Simulation summary

1. RhSbS [Pmn2<sub>1</sub>]: BEEF-vdW lowest optical phonon at the zone centre (negative if imaginary) 95.72 cm⁻¹
2. AgReO<sub>4</sub> [I4<sub>1</sub>cd]: DFT-PBEsol bulk modulus 29 GPa [expt.: AgReO4 (I41/a): bulk modulus = 31 GPa]